Simulation summary

| Crystal | Method | Remark | ΔE_sub of Ge relative to the most stable Ge state there [eV] | Energy of substitutional Ge paired with an Mo-site vacancy, relative to the lowest-energy Ge state there [eV] |
|---|---|---|---|---|
| Ge diffusion in bulk bcc Mo | r2SCAN | this method missed its lab check | 0.00 | 2.68 |